* methylated amorphous SiO2 (a model of SiOCH), with 2.8 Si-CH3 and 1.4 OH per nm², bis(cyclopentadienyl)ruthenium adsorbed on a full inhibitor layer of butylphosphonic acid (bound by BuPO3H2 + OH* → PC4H10O3* + H2O; 0.7 per nm²), 1.45 nm² cell: transition-state theory on ωB97M-V//r2SCAN+rVV10 (remark: not checked against measurements; one patch of a glass that a learned potential made; the slab may have a lower form; with estimated vibrations) Arrhenius activation energy of molecular desorption (250 °C) 0.71 eV, log10 of the rate constant of molecular desorption in s⁻¹ (150 °C) 7.8, log10 of the rate constant of molecular desorption in s⁻¹ (250 °C) 9.5, log10 of the rate constant of molecular desorption in s⁻¹ (350 °C) 10.5
* a-Si₃N₄ with 4.3 F/nm² and 4.3 NH/nm², (dimethylamino)trimethylsilane adsorbed, 1.16 nm² cell: transition-state theory on ωB97M-V//r2SCAN+rVV10 (remark: not checked against measurements; one patch of a glass that a learned potential made; the slab has a lower form) Arrhenius activation energy of molecular desorption (250 °C) 0.71 eV, log10 of the rate constant of molecular desorption in s⁻¹ (150 °C) 9.6, log10 of the rate constant of molecular desorption in s⁻¹ (250 °C) 11.2, log10 of the rate constant of molecular desorption in s⁻¹ (350 °C) 12.3, log10 of the rate constant of molecular desorption in s⁻¹ (450 °C) 13.1
* clean Ru(0001), (1-ethyl-1,4-cyclohexadiene)(ethylbenzene)ruthenium adsorbed on a full inhibitor layer of acetylacetone (enol) (bound by Hacac → C5H7O2* + ½ H2; 2.5 per nm²), less one molecule per cell,, 1.57 nm² cell: transition-state theory on r2SCAN+rVV10 (remark: not checked against measurements; with estimated vibrations) Arrhenius activation energy of molecular desorption (250 °C) 1.17 eV, log10 of the prefactor of molecular desorption in s⁻¹ (250 °C) 19.1, log10 of the rate constant of molecular desorption in s⁻¹ (150 °C) 5.1, log10 of the rate constant of molecular desorption in s⁻¹ (250 °C) 7.8, log10 of the rate constant of molecular desorption in s⁻¹ (350 °C) 9.6
* bare amorphous Al₂O₃ surface, tetrakis(dimethylamido)hafnium adsorbed on a full inhibitor layer of (dimethylamino)trimethylsilane (bound by SiMe3(NMe2) → SiC4H12N* + CH3*; 0.9 per nm²), 1.11 nm² cell: transition-state theory on optB88-vdW//r2SCAN+rVV10 (remark: not checked against measurements; one patch of a glass that a learned potential made; with estimated vibrations) Arrhenius activation energy of molecular desorption (250 °C) 1.29 eV, log10 of the rate constant of molecular desorption in s⁻¹ (150 °C) 3.6, log10 of the rate constant of molecular desorption in s⁻¹ (250 °C) 6.6, log10 of the rate constant of molecular desorption in s⁻¹ (350 °C) 8.6